{"formula": "ThFeH3 (thorium iron hydride)", "sg": "Cmcm, No. 63", "xc": "DFT-PBEsol", "formation energy [eV per atom]": -0.41}
{"formula": "WMoTe4", "sg": "P-6m2", "xc": "r2SCAN+rVV10", "first-step gravimetric O2 capacity [%]": 4.0}
{"formula": "Li7Sb3S11", "sg": "P1, No. 1", "xc": "DFT (r2SCAN)", "mass per unit volume [g/cc]": 2.62, "ΔE vs. competing phases [meV per atom]": 58, "cohesion energy [eV per atom]": 3.29}
{"formula": "LiCrF5 (lithium chromium fluoride)", "sg": "C2/c, No. 15", "xc": "r2SCAN+U", "calculated band-gap energy [eV]": 1.45}